surface-bound SiHI3 on silicon-terminated CoSi2(111) / optB88-vdW//rev-vdW-DF2 (remark: the same calculation in rev-vdW-DF2 missed its lab check on binding energies) / adsorption free energy in the harmonic approximation at 200 °C and 10 Pa: 0.55 eV / adsorption free energy in the harmonic approximation at 300 °C and 10 Pa: 0.82 eV / adsorption free energy in the harmonic approximation at 400 °C and 10 Pa: 1.09 eV
SiH2I2 adsorbed on Si-terminated hexagonal MoSi2(10-11) / rev-vdW-DF2 (remark: this method missed its lab check on binding energies) / adsorption free energy in the harmonic approximation at 200 °C and 10 Pa: 0.65 eV / adsorption free energy in the harmonic approximation at 300 °C and 10 Pa: 0.90 eV / adsorption free energy in the harmonic approximation at 400 °C and 10 Pa: 1.15 eV
C2H4 on Si-terminated TiSi(210) (b < c < a setting) / rev-vdW-DF2 (remark: this method missed its lab check on binding energies) / adsorption free energy in the harmonic approximation at 200 °C and 10 Pa: 0.42 eV / adsorption free energy in the harmonic approximation at 300 °C and 10 Pa: 0.67 eV / adsorption free energy in the harmonic approximation at 400 °C and 10 Pa: 0.91 eV
CH3I(ads) on Al3Sc(111) with Al/Sc termination / r²SCAN+rVV10//rev-vdW-DF2 (remark: the same calculation in rev-vdW-DF2 missed its lab check on binding energies) / adsorption free energy in the harmonic approximation at 200 °C and 10 Pa: 0.32 eV / adsorption free energy in the harmonic approximation at 300 °C and 10 Pa: 0.54 eV / adsorption free energy in the harmonic approximation at 400 °C and 10 Pa: 0.75 eV
Ir(CH2CHCH2)3 on Ir(211) / r²SCAN+rVV10//rev-vdW-DF2 (remark: the same calculation in rev-vdW-DF2 missed its lab check on binding energies) / adsorption free energy in the harmonic approximation at 200 °C and 10 Pa: -4.89 eV / adsorption free energy in the harmonic approximation at 300 °C and 10 Pa: -4.58 eV / adsorption free energy in the harmonic approximation at 400 °C and 10 Pa: -4.27 eV
SiCl4 on Rh(211) / rev-vdW-DF2 (remark: this method missed its lab check on binding energies) / adsorption free energy in the harmonic approximation at 200 °C and 10 Pa: 0.36 eV / adsorption free energy in the harmonic approximation at 300 °C and 10 Pa: 0.60 eV / adsorption free energy in the harmonic approximation at 400 °C and 10 Pa: 0.83 eV
CH3CCH on W(110) / optB88-vdW//rev-vdW-DF2 (remark: the same calculation in rev-vdW-DF2 missed its lab check on binding energies) / adsorption free energy in the harmonic approximation at 200 °C and 10 Pa: -2.90 eV / adsorption free energy in the harmonic approximation at 300 °C and 10 Pa: -2.63 eV / adsorption free energy in the harmonic approximation at 400 °C and 10 Pa: -2.36 eV
RuCl2(CO)3 adsorbed on Ru(0001) / rev-vdW-DF2 (remark: this method missed its lab check on binding energies; some starts fell apart, so it may be short-lived) / adsorption free energy in the harmonic approximation at 200 °C and 10 Pa: -3.48 eV / adsorption free energy in the harmonic approximation at 300 °C and 10 Pa: -3.21 eV / adsorption free energy in the harmonic approximation at 400 °C and 10 Pa: -2.93 eV